We ran r2SCAN+rVV10 on Fm-3m KBr(100) on I4/mmm Rb2HgO2(001) and found that its work of separation is 0.185 J/m², its shortest distance across is 2.64 Å and its interface dipole is 0.924 eV. We ran r2SCAN meta-GGA on Hf4Ni2O (hafnium nickel oxide) in Fd-3m and found that its calculated band gap is 0.00 eV. We ran r2SCAN+rVV10 with HSE06 band edges on Fm-3m SrF2(111) on P-3m1 SnS2(0001), fit 2 and found that its valence offset (film less substrate) is -2.08 eV and its conduction offset (film less substrate) is 4.71 eV. We ran r2SCAN+rVV10 on a film of CaO (100) on SrCN2 (11-20) and found that its work of separation is 0.676 J/m², its shortest distance across is 2.49 Å and its interface dipole is 0.000297 eV.